An ordered monolayer of the amine C18H39N (R-NH2 → RNH2*, R = octadecyl) on bare AlN(10-10) (4.32 molecules per nm², 2 per cell) was studied in rev-vdW-DF2 (remark: this kind of calculation missed its lab check; such tilts were far too large; protons moved, so the layer isn't quite the equation's product), where its mean tilt of the tails from the surface normal equals 43 degrees.